At the PBEsol level, a platinum atom occupying a copper lattice site (Pt(Cu)) (site 3 of 4) in Cu3Ni (R-3m) (4.17% Pt) shows a N(E) within ~0.4 eV of EF of 0.658 states/eV per atom. According to PBEsol, the Ni2V4P3(010) surface (Amm2) (10.5 Å film) has a surface formation energy of 2.39 J m⁻².